We ran DFT-HSE06 on La3LuO9Sc2 [P3m1, No. 156] (-3% isotropic strain within the (0001) plane) and found that its volume is 13.6 Å³/atom. When SSe2Sn4Te [P4/mmm, No. 123] is calculated with WC (remark: doubtful: it includes the strain energy of another functional's geometry), the formation energy is -0.38 eV/atom. We ran DFT-HSE06 on lakargiite (calcium zirconium trioxide) (uniaxial strain ε = -0.8% along [010]) and found that its onset of strong absorption (10 per μm) is 5.936 eV, its reflectance at 589 nm is 11.29 %, its refractive index at 589 nm is 2.012, its extinction coefficient at 589 nm is 0.000, its refractive index at 193 nm is 2.803 and its extinction coefficient at 193 nm is 0.449. Experimentally, unstrained CaZrO3 (orthorhombic perovskite, Pnma) has a refractive index of 2.06 (at 589 nm, greatest principal value). When Ba5Mg [Cmmm, No. 65] is calculated with r²SCAN+SOC, the density of states within about 0.2 eV of the Fermi level is 1.270 states/eV per atom and the energy relative to the C2/m structure is 19.85 meV/atom. When AlGaZn2 [C2/m, No. 12] is calculated with DFT-PBEsol, the formation energy is 0.03 eV/atom. When Sr3Au2Sn3Pb [P-1] (P1 order with 0% unlike pairs) is calculated with DFT-HSE06, the density of states within about 0.4 eV of the Fermi level is 0.333 states/eV per atom. We ran DFT-PBEsol on AsGa3Te3 [R3m, No. 160] (pressurized to 6 GPa) and found that its density of states within about 0.2 eV of the Fermi level is 0.442 states/eV per atom. We ran SevenNet-l3i5 (machine-learned potential) on Fe5NiPt6 [Immm, No. 71] (remark: not the ground state) and found that its volume is 13.9 Å³/atom.